DFT results

| crystal | symmetry | functional | ΔHf [eV/atom] |
|---|---|---|---|
| GeGaPSe | P3m1, #156 | HSE06+D3(BJ) | -0.32 |